HfP2O6F2 (P-3m1), sheet, 2 layers; HISS+SOC; calculated energy band gap: 7.87 eV
Zn₂HgSSe₂ (Cm), (010)-oriented surface, 8.0 Å film; LDA; ionization potential: 5.88 eV
Ta2Ru5Co (P4/mmm), Nb substituting for Ta (next to 4 Co and 8 Ru), 25% Nb; HSE06; density of states within about 0.4 eV of the Fermi energy: 0.838 states/eV per atom
RuK₄N₆O₁₂ (R3̄), neutral Vac_N, 46-atom cell; MVS; net spin magnetic moment per cell: 1.017 Bohr magnetons; maximum site-projected spin moment: 0.381 Bohr magnetons
FeRu₄Hf₃ (P4/mmm), neutral Hf_Fe, 32-atom cell; OFR2; density of states within about 0.4 eV of the Fermi energy: 0.338 states/eV per atom; spin polarization P close to the Fermi level: 4.34 %; net spin magnetic moment per cell: 13.13 Bohr magnetons; maximum site-projected spin moment: 3.240 Bohr magnetons
Ca2Pd2Cu (Immm), (100) surface, 4.2 Å film; HSE06; electron work function: 3.20 eV
SrAg3Se3 (R-3), neutral B interstitial, 28-atom cell, from the pure elements; GGA-PBEsol; formation enthalpy: 0.16 eV
Sn₄Al (Ccce), (001)-oriented surface, 6.6 Å film; HSE06; calculated energy band gap: 0.00 eV
A15 RhCr₃, Lu_Rh, 25% Lu; EV93; density of states within about 0.4 eV of the Fermi energy: 1.201 states/eV per atom
WV₃Zr₂ (R3̄m), neutral Va_V, 24-atom cell, from the pure elements; HSE06 (remark: doubtful: it includes the strain energy of another functional's geometry); formation enthalpy: 2.60 eV
Sn₂Ge₂S₃Se₅ (Pm), 2D sheet, 3 layers; HSE06+D3; calculated energy band gap: 1.03 eV
Zn₅NiPd (P4/mmm), Al_Zn (14-fold site), 1 in 20; GGA-PBEsol; density of states within about 0.4 eV of the Fermi energy: 0.366 states/eV per atom